When Ta4In9F24 [P-1, No. 2] is calculated with r²SCAN+rVV10, the E_form is -2.69 eV/atom.
When BaPtAs [P-6m2] is calculated with DFT-r2SCAN, the crystallographic density Dx is 8.65 g/cc, the energy relative to competing phases is 21 meV per atom, the cohesive energy of the solid is 4.66 eV/atom and the total density of states (TDOS) at EF is 0.55 per eV per atom.
When MoSi3 [Pm-3n, No. 223] is calculated with the learned potential PET-MAD, at its own relaxed structure and not DFT's, the equilibrium volume predicted by a machine-learned interatomic potential is 13.55 Å3/atom, the MLIP formation energy (MLIP-relaxed structures) is 0.099 eV/atom and the ML-potential decomposition energy (negative if stable, all structures relaxed with the same potential) is 449 meV per atom.
We ran DFT-PBEsol on Hg3Li5 [P6_3/mcm, No. 193] (wavelength: 633, thickness: 10) and found that its lowest plasma energy Ep over electric-field directions is 4.65 eV, its principal plasma energy ratio ħω_p,mid/ħω_p,max is 0.74, its optical reflectivity at a wavelength of 633 nm is 85 %, its −ε′/ε″ (633 nm) is 2.45, its CIELAB lightness is 94 and its a* (redness/greenness) is -2.
We ran DFT-r2SCAN on GaZnCu2 [Pnma, No. 62] and found that its crystallographic density Dx is 8.51 g/cc, its energy relative to competing phases is 21 meV per atom and its total density of states (TDOS) at EF is 0.23 per eV per atom.
We ran r²SCAN+rVV10, for the best-conducting or the mean polarisation on SnY2C [P6_3/mmc, No. 194] and found that its interband onset energy (interband ε₂ = 1, best-conducting or average polarisation) is 0.79 eV and its first plasmon energy Ep (best-conducting or mean polarisation) is 13.46 eV.
We ran DFT-PBEsol on Al7Ti2C [R-3m, No. 166] and found that its net magnetization is 0.00 μB per atom.
When CuLaSe2 [P2_1/c, No. 14] is calculated with DFT-r2SCAN, the conduction-band effective mass is 0.49 m_e.